Computed values

H atom elimination from Nb(O)H upon gas-phase electron capture to leave the NbO⁻ anion
functional: r2SCAN-D4//ωB97X-D3(BJ)
remark: not checked against measurements
thermochemical threshold at 0 K: 1.80 eV

SiH2(NMe2)2 adsorbed on Ru(0001), with a full layer of H in fcc hollows, coverage 0.99 per nm², intact
functional: r2SCAN+rVV10
remark: not checked against measurements
adsorption energy, negative when adsorption is favourable: -0.64 eV

gas-phase reaction Si(iPr)Cl3 → SiHCl3 + propene
functional: transition-state theory on r2SCAN-D4//PBE0-D3(BJ)
remark: not checked against measurements
log10 k_uni (s⁻¹) in the high-pressure limit at 200 °C: -23.0
log10 k_uni (s⁻¹) in the high-pressure limit at 300 °C: -16.7
log10 k_uni (s⁻¹) in the high-pressure limit at 400 °C: -12.3

clean Rh(111) surface, intact adsorbed acetic acid, coverage 1.01 per nm²
functional: r2SCAN on r2SCAN+rVV10 geometries
work function Φ of the adsorbate/substrate system: 4.15 eV

amorphous SiO₂ with 4.1 OH/nm², reaction [C2H2N3]* + Ru(EtCp)2 → EtCp* + [C2H2N3]Ru(EtCp) (Ru(EtCp)2 = bis(ethylcyclopentadienyl)ruthenium) at a full inhibitor layer of 1,2,4-triazole (bound by triazole + OH* → C2H2N3* + H2O; 3.4 per nm²), 1.45 nm² cell
functional: ωB97M-V//r2SCAN+rVV10
remark: not checked against measurements; one patch of a glass that a learned potential made; the slab has a lower form
reaction energy between isolated reactants and isolated products: 2.56 eV

reaction Ir(cyclo[CCH2CH2CHCHCH2CH2CH])(EtCp)* → Ir(EtCp)* + cyclo[CCH2CH2CHCHCH2CH2CH]* on Si-terminated IrSi(011) (axes b < a < c)
functional: rev-vdW-DF2
remark: this method missed its lab check; the path may rise further; the barrier may be far too high, as the path may not begin at the reactant's lowest pose; only an estimate, as no saddle converged
E_TS − E_IS, with the adsorbed reactant as initial state: 1.62 eV

clean (100)-oriented TiN surface, reaction Hf(NEtMe)4 → C12H31HfN4* + H* (by C-H scission, on the surface's metal atoms; Hf(NEtMe)4 = tetrakis(ethylmethylamido)hafnium), 1.16 nm² cell
functional: optB88-vdW//r2SCAN+rVV10
remark: r2SCAN+rVV10 missed its lab check on barriers; crowded by its periodic images
ΔE‡ (from the adsorbed state): 1.19 eV
ΔE‡ relative to the separated reactants: -1.49 eV

Ta at the coincidence interface of Mo(110) with N-terminated WC-type TaN(0001), one solute atom per 1.05 nm², matched at 15:14 surface cells, rotated by 0.4°, TaN strained by 1.4% and -0.7%
functional: r2SCAN
remark: this method missed its lab check; an idealized interface, with no sites tried inside the TaN; the fracture surfaces are metastable
free-surface minus interface segregation energy per solute atom (Rice-Wang, negative = embrittling), with the solute on the TaN fracture surface: -1.27 eV
solute-induced change in the work of separation per unit area, with the solute left on the TaN fracture surface: -0.19 J m-2